First-principles data

formula	symmetry	case	method	remark	mean atomic volume [A^3/atom]
monoclinic Mn-Fe compound MnFe6	C2/m, #12	+1% axial strain in the [010] direction	MEAM (force field)	not the ground state	12
orthorhombic tantalum iron boride (TaFeB2)	Pnma, #62	-	r2SCAN	-	10